Relaxed structures from a DFT study of interstitial O near the interface of Al2O3 on Ga-terminated GaAs(001)

They can include metastable forms and reference structures, such as a clean host or a free molecule. Learned potentials proposed many of the starting structures, and made any amorphous part.

A periodic cell (Al56As48Ga56H2O96), relaxed in r2SCAN:
258
Lattice="11.3358 0 0 0 11.3358 0 -0.0466 0.1965 31.2178" pbc="T T T"
Ga 8.685 8.714 0.149
O 1.752 4.1 0.241
Ga 2.586 8.833 0.236
Ga 8.176 2.754 0.266
Ga 5.809 5.522 0.323
Ga 0.146 11.267 0.312
Ga 5.287 0.511 0.486
Ga 2.879 2.922 0.984
As 9.888 4.288 1.318
As 1.279 7.157 1.479
As 7.089 7.293 1.46
As 4.109 10.101 1.682
As 9.904 10.075 1.735
As 1.354 1.345 1.913
As 6.96 1.497 1.895
As 4.383 4.46 1.959
Ga 8.569 5.766 2.803
Ga 11.234 2.97 2.992
Ga 11.317 8.554 3.043
Ga 5.624 8.664 2.954
Ga 2.718 5.847 3.054
Ga 8.446 0.06 3.185
Ga 2.809 0.039 3.304
Ga 5.712 3.03 3.381
As 7.3 4.49 4.431
As 9.867 7.143 4.427
As 4.176 7.31 4.407
As 9.844 1.561 4.509
As 1.334 4.341 4.471
As 6.999 9.975 4.529
As 4.194 1.543 4.642
As 1.334 9.938 4.575
Ga 5.809 5.973 5.64
Ga 11.263 5.752 5.897
Ga 8.43 8.527 5.902
Ga 11.193 11.368 5.902
Ga 5.615 0.091 5.986
Ga 2.562 2.792 5.981
Ga 8.475 2.983 5.956
Ga 2.793 8.597 5.971
O 4.938 4.476 6.185
As 1.343 7.171 7.34
As 9.805 9.964 7.326
As 1.216 1.373 7.402
As 7.019 1.558 7.359
As 9.884 4.35 7.383
As 7.005 7.176 7.375
As 4.187 10.012 7.391
As 3.917 4.057 7.557
Ga 8.427 0.089 8.739
Ga 11.23 2.887 8.804
Ga 8.405 5.715 8.774
Ga 2.738 5.806 8.798
Ga 5.594 8.595 8.796
Ga 11.246 8.581 8.768
Ga 2.73 11.371 8.813
Ga 5.553 2.821 8.888
As 9.823 1.459 10.221
As 1.353 4.306 10.161
As 6.989 4.306 10.223
As 4.17 7.191 10.222
As 9.819 7.151 10.176
As 1.324 9.96 10.246
As 7.039 10.007 10.175
As 4.152 1.401 10.271
Ga 8.378 2.842 11.641
Ga 2.729 2.887 11.595
Ga 11.271 5.734 11.554
Ga 5.591 5.769 11.624
Ga 8.423 8.581 11.608
Ga 5.624 11.348 11.643
Ga 2.753 8.565 11.7
Ga 11.26 11.408 11.66
As 9.872 4.288 12.93
As 4.13 4.325 12.958
As 6.967 7.237 13.048
As 6.971 1.429 13.115
As 1.35 1.51 13.064
As 1.305 7.094 13.057
As 4.233 9.987 13.084
As 9.854 9.952 13.058
Ga 8.469 5.744 14.242
Ga 2.868 0.146 14.445
Ga 5.471 2.926 14.406
Ga 11.252 2.961 14.448
Ga 2.756 5.672 14.453
Ga 11.291 8.567 14.501
Ga 8.414 11.289 14.507
Ga 5.527 8.567 14.628
As 6.977 4.422 15.574
As 9.853 1.467 15.807
As 9.817 7.025 15.822
As 1.567 9.949 15.78
As 3.982 7.144 15.919
As 4.103 1.631 15.994
As 1.335 4.292 15.959
As 7.069 9.932 16.1
Ga 8.212 2.881 16.887
Ga 0.212 0.177 16.974
Ga 5.612 5.781 17.059
Ga 5.803 0.388 17.224
Ga 0.15 5.968 17.318
Ga 8.198 8 17.349
Ga 2.366 2.711 17.606
Ga 2.639 8.565 17.685
O 6.979 1.775 17.886
O 0.892 7.67 17.899
O 6.658 7.13 17.952
H 5.04 4.703 18.056
O 1.277 1.227 18.187
O 8.701 3.69 18.447
O 11.155 10.399 18.429
O 4.314 8.395 18.637
O 4.778 11.226 18.691
Al 11.097 8.693 18.81
O 11.248 5.082 18.923
O 9.422 7.994 18.861
O 2.815 3.882 18.996
O 2.309 9.973 19.217
Al 7.539 2.429 19.499
Al 5.816 7.616 19.538
Al 1.111 11.284 19.557
Al 10.025 3.871 19.671
Al 4.013 9.749 19.783
Al 5.207 0.785 20.107
O 6.391 3.776 20.084
Al 4.386 4.046 20.069
Al 1.382 4.75 20.118
O 4.918 6.058 20.209
O 6.919 0.753 20.315
O 9.13 2.306 20.307
O 0.338 3.166 20.343
O 1.882 6.6 20.273
O 7.339 6.909 20.402
O 6.076 9.306 20.431
Al 8.88 7.683 20.584
O -0.019 8.596 20.586
O 4.351 2.231 20.686
Al 7.238 5.196 20.805
O 10.899 11.281 20.77
O 9.05 4.912 20.856
O 1.858 0.882 20.999
Al 3.466 6.693 21.034
O 8.739 9.364 21.113
O 3.834 8.444 21.157
Al 7.335 10.5 21.198
O 4.28 11.013 21.184
O 3.086 4.656 21.265
Al 9.743 1.128 21.352
Al 0.579 7.074 21.406
Al 10.406 9.801 21.59
Al 0.903 2.21 21.663
O 0.318 5.29 21.651
Al 3.389 1.187 21.823
O 9.892 7.133 22.048
O 8.571 0.243 22.222
Al 5.021 9.28 22.24
Al 10 5.26 22.39
O 6.768 5.21 22.523
O 10.776 1.844 22.619
O 2.174 2.741 22.81
O 6.473 10.331 22.837
O 3.549 6.551 22.908
Al 2.986 4.486 23.024
O 1.057 7.684 23.015
O 6.041 7.875 23.025
O 6.683 2.112 23.254
O 9.031 3.854 23.309
Al 5.397 6.188 23.317
O 10.757 9.692 23.322
O 3.994 0.851 23.459
Al 7.24 3.797 23.503
O 4.637 4.372 23.609
O 3.729 9.405 23.601
Al 7.664 0.35 23.752
Al 10.654 7.62 23.826
Al 2.654 7.918 23.791
Al 9.851 2.458 24.002
O 10.645 5.824 24.023
Al 7.142 8.865 24.078
O 1.499 0.691 24.275
Al 5.345 1.622 24.269
Al 0.386 10.673 24.469
Al 3.087 10.894 24.46
Al 1.55 2.573 24.608
O 2.038 4.443 24.553
O 8.251 10.192 24.561
O 8.781 7.811 24.674
O 8.768 1.397 24.837
O 11.169 3.085 24.958
O 1.765 9.692 25.018
O 5.305 6.286 25.071
O 6.427 0.502 25.206
O 6.824 4.212 25.152
Al 5.013 4.455 25.398
Al 10.88 4.805 25.396
O 4.688 2.649 25.513
O 2.333 7.185 25.469
Al 9.485 9.389 25.5
O 11.024 8.172 25.571
O 6.118 8.961 25.615
O 10.612 10.785 25.82
O 3.992 11.393 25.941
Al 2.256 5.462 26.014
Al 1.34 8.465 26.234
O 9.4 5.131 26.325
Al 5.861 7.338 26.332
Al 7.801 1.157 26.417
O 2.04 2.308 26.369
Al 5.658 10.527 26.373
Al 8.97 7.1 26.494
Al 3.714 1.73 26.601
O 3.767 4.866 26.643
Al 7.612 4.573 26.707
O 0.636 5.235 26.732
O 7.346 6.507 26.808
O 7.935 2.788 27.038
O 8.877 8.913 27.091
Al 10.552 11.098 27.548
O 4.624 7.237 27.578
O 6.697 11.495 27.607
O 9.09 0.695 27.801
Al 0.875 2.306 27.768
O 6.065 4.53 27.799
O 2.101 9.018 27.755
O 4.842 9.841 27.853
O 0.716 0.561 28.015
O 10.687 3.168 27.986
O 9.956 6.921 27.987
Al 10.417 5.179 28.09
O 4.364 1.681 28.215
Al 4.528 5.542 28.256
Al 9.027 2.66 28.429
Al 3.758 8.537 28.392
O 11.022 9.703 28.496
O 8.645 4.521 28.747
Al 9.669 8.554 28.753
Al 4.839 11.317 28.778
Al 1.435 10.358 28.915
O 1.875 2.848 29.111
O 3.058 5.392 29.116
Al 7.706 11.465 29.215
Al 6.969 4.869 29.289
O 3.032 11.301 29.297
Al 3.15 1.731 29.531
O 0.132 5.364 29.558
O 5.704 6.048 29.725
O 8.442 9.853 29.701
Al 1.735 4.584 29.784
O 8.296 1.856 29.878
O 3.527 8.486 30.072
O 6.024 11.464 30.084
H 10.798 0.973 30.391
O 9.81 7.74 30.458
O 1.178 10.144 30.7
O 6.919 4.238 30.927
O 3.958 2.003 31.047
Ga 10.898 6.28 31.114

A periodic cell (Al56As48Ga56H2O96), relaxed in r2SCAN:
258
Lattice="11.3358 0 0 0 11.3358 0 -0.0466 0.1965 31.2178" pbc="T T T"
Ga 8.173 2.735 0.246
Ga 8.676 8.692 0.162
Ga 2.591 8.8 0.217
O 1.743 4.069 0.257
Ga 5.816 5.496 0.306
Ga 0.14 11.207 0.281
Ga 5.288 0.456 0.489
Ga 2.887 2.886 0.973
As 9.816 4.285 1.364
As 1.267 7.153 1.468
As 7.076 7.253 1.488
As 4.123 10.027 1.688
As 9.907 10.052 1.743
As 1.364 1.271 1.858
As 6.993 1.447 1.866
As 4.403 4.43 1.935
Ga 11.226 2.893 2.895
Ga 8.465 5.723 2.922
Ga 2.746 5.866 2.994
Ga 5.622 8.592 3.014
Ga 11.314 8.536 3.059
Ga 8.476 0.052 3.215
Ga 5.734 2.951 3.319
Ga 2.807 11.312 3.279
As 1.604 4.06 4.22
As 9.853 7.127 4.445
As 9.866 1.592 4.517
As 4.157 7.233 4.482
As 7.038 9.932 4.535
As 4.317 1.396 4.581
As 7.132 4.437 4.574
As 1.324 9.934 4.588
O 0.813 4.599 5.687
Ga 11.263 0.114 5.923
Ga 2.888 2.803 5.91
Ga 5.588 5.807 5.91
Ga 8.457 8.528 5.93
Ga 8.477 2.983 5.996
Ga 2.769 8.596 5.997
Ga 5.689 11.356 6.007
Ga 11.052 5.95 6.198
As 1.333 1.538 7.34
As 4.163 4.374 7.307
As 9.839 10.027 7.334
As 7.035 1.544 7.375
As 6.981 7.193 7.382
As 4.176 10.027 7.399
As 9.732 4.398 7.52
As 1.321 7.28 7.459
Ga 2.735 0.119 8.789
Ga 8.446 0.113 8.77
Ga 5.567 2.963 8.766
Ga 11.248 2.963 8.777
Ga 2.744 5.78 8.758
Ga 5.581 8.618 8.812
Ga 11.25 8.696 8.85
Ga 8.312 5.78 8.889
As 4.172 1.527 10.186
As 9.849 1.511 10.21
As 1.345 4.362 10.161
As 4.149 7.202 10.21
As 9.804 7.225 10.203
As 7.029 10.045 10.181
As 6.933 4.343 10.281
As 1.345 10.068 10.277
Ga 11.267 5.797 11.55
Ga 5.615 0.109 11.595
Ga 2.729 2.938 11.574
Ga 8.385 2.881 11.636
Ga 8.408 8.637 11.634
Ga 11.26 0.144 11.685
Ga 5.547 5.815 11.66
Ga 2.755 8.611 11.687
As 9.873 4.338 12.923
As 4.103 4.363 12.98
As 4.239 10.055 13.048
As 6.971 1.474 13.108
As 1.359 1.571 13.07
As 1.302 7.149 13.054
As 6.956 7.278 13.059
As 9.851 10.007 13.067
Ga 8.463 5.782 14.242
Ga 2.864 0.183 14.436
Ga 5.466 2.964 14.405
Ga 11.251 3.013 14.447
Ga 2.735 5.719 14.46
Ga 11.284 8.612 14.501
Ga 8.407 11.335 14.51
Ga 5.523 8.63 14.609
As 6.973 4.457 15.573
As 9.852 1.51 15.804
As 9.816 7.059 15.82
As 1.566 9.986 15.777
As 3.981 7.199 15.902
As 4.103 1.659 15.991
As 1.331 4.33 15.969
As 7.067 9.968 16.098
Ga 8.202 2.912 16.886
Ga 0.206 0.208 16.969
Ga 5.603 5.825 17.044
Ga 5.795 0.411 17.225
Ga 0.141 5.994 17.323
Ga 8.194 8.03 17.344
Ga 2.366 2.731 17.6
Ga 2.638 8.585 17.677
O 6.974 1.796 17.884
O 6.655 7.162 17.949
O 0.89 7.692 17.898
H 5.02 4.757 18.041
O 1.274 1.249 18.186
O 11.151 10.421 18.422
O 8.69 3.712 18.452
O 4.307 8.405 18.643
O 4.772 11.239 18.692
Al 11.094 8.715 18.806
O 11.239 5.101 18.927
O 9.419 8.014 18.858
O 2.815 3.893 18.997
O 2.303 9.988 19.214
Al 7.534 2.442 19.496
Al 5.813 7.629 19.536
Al 1.108 11.301 19.55
Al 10.019 3.885 19.67
Al 4.004 9.76 19.785
Al 5.202 0.795 20.109
O 6.38 3.787 20.079
Al 4.38 4.053 20.075
Al 1.377 4.761 20.116
O 4.918 6.07 20.217
O 6.915 0.762 20.314
O 9.126 2.315 20.302
O 0.333 3.177 20.338
O 1.879 6.608 20.272
O 7.338 6.918 20.397
O 6.069 9.314 20.435
Al 8.879 7.692 20.578
O -0.024 8.606 20.583
O 4.347 2.239 20.692
Al 7.23 5.207 20.8
O 10.894 11.289 20.768
O 9.042 4.92 20.858
O 1.853 0.892 20.995
Al 3.462 6.703 21.033
O 8.734 9.371 21.113
O 3.823 8.455 21.162
Al 7.33 10.507 21.196
O 4.274 11.022 21.186
Al 9.737 1.137 21.347
O 3.079 4.663 21.266
Al 0.574 7.082 21.402
Al 10.401 9.81 21.587
Al 0.898 2.22 21.658
O 0.314 5.297 21.65
Al 3.381 1.195 21.825
O 9.89 7.139 22.046
O 8.569 0.248 22.22
Al 5.019 9.285 22.239
Al 9.995 5.265 22.388
O 6.761 5.212 22.519
O 10.771 1.852 22.614
O 2.17 2.743 22.809
O 6.471 10.336 22.837
O 3.546 6.555 22.908
Al 2.98 4.489 23.023
O 1.054 7.688 23.012
O 6.037 7.877 23.022
O 6.679 2.112 23.25
O 9.027 3.856 23.308
Al 5.392 6.19 23.314
O 10.752 9.693 23.32
O 3.987 0.855 23.461
Al 7.236 3.797 23.495
O 4.629 4.371 23.609
O 3.729 9.408 23.604
Al 7.661 0.349 23.748
Al 10.65 7.621 23.821
Al 2.651 7.922 23.788
Al 9.847 2.459 23.999
O 10.641 5.826 24.022
Al 7.141 8.861 24.075
O 1.493 0.691 24.276
Al 5.342 1.624 24.267
Al 0.381 10.672 24.466
Al 3.082 10.895 24.459
Al 1.546 2.572 24.607
O 2.03 4.443 24.553
O 8.247 10.191 24.561
O 8.776 7.81 24.672
O 8.766 1.394 24.833
O 11.165 3.083 24.957
O 1.76 9.69 25.015
O 6.821 4.208 25.144
O 5.304 6.283 25.069
O 6.424 0.5 25.204
Al 5.01 4.454 25.397
Al 10.882 4.804 25.393
O 4.689 2.647 25.515
O 2.33 7.183 25.464
Al 9.479 9.384 25.5
O 11.018 8.167 25.569
O 6.118 8.954 25.612
O 10.607 10.779 25.817
O 3.989 11.39 25.941
Al 2.253 5.461 26.011
Al 1.335 8.459 26.227
O 9.4 5.126 26.324
Al 5.862 7.331 26.331
Al 7.799 1.15 26.411
O 2.04 2.306 26.37
Al 5.654 10.521 26.364
Al 8.972 7.093 26.494
Al 3.714 1.728 26.601
O 3.761 4.862 26.642
Al 7.613 4.566 26.696
O 0.635 5.234 26.736
O 7.348 6.499 26.806
O 7.936 2.781 27.032
O 8.874 8.904 27.092
Al 10.55 11.087 27.545
O 4.622 7.223 27.574
O 6.691 11.488 27.606
O 2.102 9.006 27.746
O 9.086 0.681 27.794
Al 0.878 2.293 27.769
O 6.064 4.52 27.786
O 4.843 9.83 27.843
O 0.718 0.547 28.008
O 10.691 3.156 27.984
O 9.956 6.912 27.99
Al 10.418 5.17 28.093
O 4.363 1.672 28.216
Al 4.526 5.529 28.255
Al 9.029 2.65 28.42
Al 3.76 8.527 28.381
O 11.018 9.69 28.489
O 8.65 4.509 28.745
Al 9.664 8.543 28.757
Al 4.847 11.306 28.767
Al 1.438 10.34 28.898
O 1.872 2.825 29.123
O 3.068 5.354 29.136
Al 7.708 11.449 29.21
Al 6.972 4.856 29.274
O 3.036 11.279 29.289
Al 3.151 1.706 29.533
O 0.122 5.341 29.577
O 5.718 6.044 29.715
O 8.44 9.836 29.709
Al 1.731 4.563 29.799
O 8.3 1.84 29.866
O 3.537 8.451 30.06
O 6.027 11.439 30.08
H 10.772 0.911 30.372
O 9.796 7.721 30.465
O 1.183 10.099 30.674
O 6.908 4.206 30.902
O 3.969 1.96 31.049
Ga 10.869 6.255 31.13

A periodic cell (Al56As48Ga56H2O96), relaxed in r2SCAN:
258
Lattice="11.3358 0 0 0 11.3358 0 -0.0466 0.1965 31.2178" pbc="T T T"
Ga 8.132 2.728 0.245
Ga 8.644 8.682 0.155
Ga 2.568 8.8 0.232
O 1.713 4.065 0.251
Ga 5.727 5.479 0.29
Ga 0.111 11.216 0.299
Ga 5.253 0.454 0.495
Ga 2.842 2.884 0.991
As 9.782 4.264 1.353
As 6.976 7.264 1.411
As 1.247 7.133 1.467
As 4.084 10.042 1.71
As 9.889 10.027 1.739
As 1.319 1.291 1.892
As 6.954 1.442 1.874
As 4.343 4.431 1.961
Ga 8.338 5.71 2.797
Ga 11.202 2.921 2.952
Ga 2.671 5.842 3.046
Ga 5.599 8.597 3.004
Ga 11.271 8.477 3.065
Ga 8.448 0.022 3.188
Ga 5.675 2.94 3.324
Ga 2.746 11.308 3.304
As 9.695 7.059 4.291
As 1.325 4.284 4.405
As 9.849 1.534 4.504
As 7.118 4.407 4.545
As 4.163 7.221 4.476
As 7.008 9.944 4.536
As 4.185 1.48 4.603
As 1.319 9.864 4.61
Ga 11.031 5.569 5.662
Ga 11.266 0.067 5.916
Ga 2.731 2.92 5.935
Ga 5.6 5.789 5.888
Ga 8.464 8.489 5.892
Ga 5.677 0.118 5.969
Ga 8.47 2.93 5.961
Ga 2.94 8.694 6.007
O 0.376 7.074 6.412
As 4.197 4.346 7.309
As 9.879 9.954 7.323
As 1.343 1.48 7.357
As 7.069 1.533 7.372
As 9.868 4.305 7.381
As 7.014 7.161 7.358
As 4.296 10.099 7.422
As 1.6 7.466 7.611
Ga 8.488 0.067 8.737
Ga 2.802 0.126 8.807
Ga 11.277 2.893 8.782
Ga 5.623 2.953 8.763
Ga 2.826 5.714 8.796
Ga 8.461 5.761 8.761
Ga 5.648 8.606 8.804
Ga -0.009 8.743 8.923
As 4.226 1.539 10.2
As 9.859 1.484 10.211
As 1.367 4.326 10.158
As 7.037 4.364 10.208
As 4.19 7.213 10.211
As 9.871 7.206 10.174
As 7.076 10.032 10.184
As 1.407 10.121 10.333
Ga 11.31 5.782 11.546
Ga 5.66 0.102 11.595
Ga 2.767 2.935 11.585
Ga 8.414 2.884 11.621
Ga 5.631 5.815 11.62
Ga 8.463 8.616 11.616
Ga 11.293 0.172 11.717
Ga 2.799 8.615 11.706
As 9.909 4.329 12.918
As 4.165 4.371 12.952
As 7.005 7.275 13.05
As 7.009 1.475 13.103
As 1.399 1.586 13.095
As 1.339 7.141 13.051
As 9.891 9.996 13.063
As 4.284 10.057 13.056
Ga 8.501 5.773 14.238
Ga 2.9 0.179 14.444
Ga 5.5 2.963 14.398
Ga 2.79 5.719 14.445
Ga 11.285 3.024 14.461
Ga -0.017 8.601 14.502
Ga 8.443 11.33 14.504
Ga 5.567 8.625 14.606
As 7.005 4.456 15.569
As 9.882 1.51 15.802
As 9.844 7.054 15.821
As 1.594 9.982 15.778
As 4.015 7.204 15.894
As 4.134 1.663 15.99
As 1.375 4.341 15.967
As 7.1 9.969 16.097
Ga 8.226 2.906 16.886
Ga 0.23 0.204 16.969
Ga 5.629 5.824 17.036
Ga 5.818 0.407 17.226
Ga 0.171 5.992 17.325
Ga 8.217 8.026 17.343
Ga 2.389 2.729 17.601
Ga 2.654 8.589 17.678
O 6.998 1.791 17.88
O 6.674 7.163 17.947
O 0.911 7.692 17.901
H 5.04 4.758 18.029
O 1.296 1.246 18.185
O 11.17 10.418 18.421
O 8.704 3.71 18.451
O 4.319 8.4 18.641
O 4.787 11.239 18.689
Al 11.111 8.712 18.81
O 11.255 5.095 18.924
O 9.436 8.008 18.859
O 2.832 3.891 18.998
O 2.32 9.987 19.215
Al 7.544 2.439 19.495
Al 5.822 7.624 19.534
Al 1.121 11.298 19.551
Al 10.03 3.882 19.672
Al 4.022 9.755 19.787
Al 5.209 0.794 20.11
O 6.387 3.782 20.077
Al 4.388 4.05 20.082
Al 1.387 4.756 20.121
O 4.922 6.063 20.215
O 6.922 0.76 20.312
O 9.134 2.312 20.303
O 0.342 3.172 20.34
O 1.884 6.604 20.277
O 7.344 6.914 20.398
O 6.074 9.311 20.43
Al 8.885 7.689 20.578
O -0.013 8.605 20.587
O 4.353 2.237 20.697
Al 7.234 5.203 20.802
O 10.899 11.286 20.768
O 9.047 4.917 20.857
O 1.859 0.887 20.997
Al 3.468 6.7 21.036
O 8.739 9.369 21.109
O 3.832 8.451 21.161
Al 7.333 10.503 21.196
O 4.282 11.02 21.185
Al 9.739 1.13 21.348
O 3.082 4.658 21.27
Al 0.577 7.077 21.406
Al 10.406 9.807 21.588
Al 0.899 2.212 21.661
O 0.316 5.293 21.652
Al 3.387 1.19 21.827
O 9.893 7.136 22.045
O 8.569 0.245 22.222
Al 5.019 9.28 22.247
Al 9.996 5.26 22.389
O 6.756 5.207 22.519
O 10.771 1.848 22.615
O 2.169 2.737 22.812
O 6.471 10.33 22.836
O 3.545 6.553 22.91
Al 2.976 4.483 23.027
O 1.052 7.683 23.017
O 6.035 7.871 23.028
O 6.672 2.106 23.254
O 9.023 3.85 23.306
Al 5.388 6.183 23.32
O 10.751 9.69 23.321
O 3.985 0.849 23.464
Al 7.231 3.792 23.497
O 4.625 4.367 23.615
O 3.724 9.405 23.606
Al 7.656 0.342 23.749
Al 10.649 7.618 23.823
Al 2.648 7.917 23.794
Al 9.84 2.452 23.998
O 10.634 5.822 24.024
Al 7.137 8.854 24.084
O 1.487 0.687 24.277
Al 5.337 1.619 24.273
Al 0.375 10.668 24.472
Al 3.076 10.892 24.462
Al 1.537 2.568 24.609
O 2.018 4.439 24.551
O 8.243 10.185 24.563
O 8.766 7.803 24.677
O 8.759 1.388 24.834
O 11.155 3.078 24.959
O 1.756 9.688 25.019
O 6.816 4.208 25.144
O 5.295 6.279 25.074
O 6.417 0.491 25.206
Al 5.005 4.449 25.405
Al 10.864 4.798 25.395
O 4.682 2.642 25.521
O 2.319 7.179 25.468
Al 9.474 9.378 25.503
O 11.012 8.166 25.569
O 6.108 8.951 25.618
O 10.601 10.774 25.823
O 3.98 11.388 25.945
Al 2.234 5.457 26.01
Al 1.327 8.457 26.231
O 9.383 5.121 26.325
Al 5.846 7.329 26.338
Al 7.788 1.141 26.413
O 2.026 2.302 26.372
Al 5.641 10.517 26.372
Al 8.954 7.09 26.497
Al 3.702 1.727 26.607
O 3.742 4.855 26.637
Al 7.599 4.56 26.701
O 0.618 5.227 26.735
O 7.331 6.497 26.815
O 7.918 2.773 27.03
O 8.863 8.902 27.093
O 4.597 7.222 27.572
Al 10.534 11.082 27.552
O 6.674 11.484 27.61
O 9.07 0.677 27.796
Al 0.857 2.29 27.769
O 6.037 4.511 27.771
O 2.082 9.004 27.755
O 4.823 9.825 27.849
O 0.699 0.545 28.014
O 10.667 3.152 27.985
O 9.94 6.907 27.989
Al 10.395 5.165 28.093
O 4.343 1.669 28.225
Al 4.491 5.523 28.245
Al 9.006 2.642 28.422
Al 3.74 8.524 28.39
O 11 9.688 28.502
O 8.615 4.503 28.741
Al 9.647 8.538 28.76
Al 4.82 11.302 28.775
Al 1.417 10.339 28.913
O 1.85 2.823 29.121
O 3.023 5.363 29.116
Al 7.681 11.443 29.215
Al 6.931 4.84 29.271
O 3.014 11.278 29.296
Al 3.127 1.707 29.54
O 0.091 5.333 29.576
O 5.66 6.015 29.699
O 8.417 9.832 29.706
Al 1.702 4.56 29.794
O 8.268 1.834 29.866
O 3.516 8.458 30.071
O 5.999 11.434 30.087
H 10.756 0.918 30.38
O 9.769 7.711 30.464
O 1.164 10.109 30.693
O 6.862 4.201 30.904
O 3.932 1.961 31.062
Ga 10.84 6.242 31.133
